DFT results

formula	space group	case	expt.	theory	remark	result
ordered Cd₀.₅Zn₀.₅Se	R3m	-	-	CHGNet 0.3.0 (machine-learned potential)	-	mean atomic volume 26.6 Å^3/atom
Ti3Nb2C2N3	R3m	+2.25% biaxial strain in the (0001) plane	-	PBE	-	mean atomic volume 10.6 Å^3/atom
ScAl₂N₃	P6₃mc	+3.38% shear strain between [1-100] and [11-20]	-	PBEsol	-	lowest optical phonon frequency at Γ (imaginary shown as negative) 73.12 cm^-1; mean high-frequency relative permittivity 5.558; zero-frequency electronic refractive index (directional average) 2.357
Hf2S3Se	P3m1	-	-	PBE+D3(BJ)	-	D_calc 6.507 g/cm3; average nearest-neighbor distance ⟨d_NN⟩ 2.564 Å; a-axis length 3.640 Å; c lattice constant 11.83 Å; mean Hf-site bond distance (CN = 6) 2.575 Å
RbNaCO₃	P3m1	-	-	r²SCAN+D4	-	calculated band gap 3.50 eV
Ba₂PbSn₃O₉	P4/mmm	+2% uniaxial strain along [100]	-	PBE	-	average electron effective mass 0.18 m_e
indium(II) selenide (InSe)	-	two-dimensional (2D) nanosheet	-	PBEsol	without LO-TO splitting	ω_max(Γ) 226 cm^-1
Al4As3PO16	I-4	+3% uniaxial strain along [001]	-	PBE	-	mean atomic volume 16.9 Å^3/atom
rhombohedral potassium niobium oxide	-	-	KNbO3 (perovskite type): density = 4.62 g/cm³ (X-ray cell volume)	PBE	-	a-axis length 5.735 Å; c lattice constant 7.059 Å; D_calc 4.460 g/cm3; average nearest-neighbor distance ⟨d_NN⟩ 2.071 Å; shortest O–X distance (X in the first shell) 1.893 Å; longest O–X distance (X = first-shell neighbor) 1.893 Å
ZrNbMo2N4	P2/m	-	-	PET-OMat-S (machine-learned potential)	-	lowest optical phonon frequency at Γ (imaginary shown as negative) -182.6 cm^-1
Tl₃AsSe₂S	Cm	-	-	GW (G0W0@PBEsol)	-	calculated E_g^dir 0.774 eV
B2 TiCo	Pm3̄m	-0.75% uniaxial strain along [111]	-	AM05	doubtful	DOS near E_F (about ±0.2 eV) 1.348 states/eV per atom; mean Fermi velocity ⟨v_F⟩ 3.272 10⁵ m/s; ΔE vs. the undeformed cell 0.387 meV per atom; uniaxial stress σ (positive in tension) -1.320 GPa
BaCaTi2O6	P4/mmm	+1.5% biaxial strain in the (001) plane	-	PET-MAD-S 1.6+D3(BJ) (machine-learned potential)	without LO-TO splitting	ω_max(Γ) 790 cm^-1
TmNiAl₄	Cmcm	-	-	PBE	-	mean atomic volume 17.0 Å^3/atom
MoH	P4₂/mmc	-	-	PBEsol	-	lowest optical phonon frequency at Γ (imaginary shown as negative) 117.6 cm^-1
MgLaTl	P6̄2m	-0.8% uniaxial strain along [11-20]	-	PBEsol	-	ΔE vs. the undeformed cell 0.366 meV per atom; uniaxial stress σ (positive in tension) -0.545 GPa